DFT results

crystal & method & minimum Si(ads)-Si(surf) bond distance [angstrom] & shortest Si–Ni bond length between adsorbate and surface [angstrom] & shortest C–Si bond length between adsorbate and surface [angstrom] & longest C–C bond in the adsorbed species [angstrom] & r(C–Si) within the adsorbate [angstrom] \\
\hline
c-C(CH$_{2}$CH$_{3}$)(Si)CHCHCHCH on NiSi(111) with mixed Ni/Si termination & rev-vdW-DF2 & 2.38 & 2.48 & 1.93 & 1.57 & 2.03 \\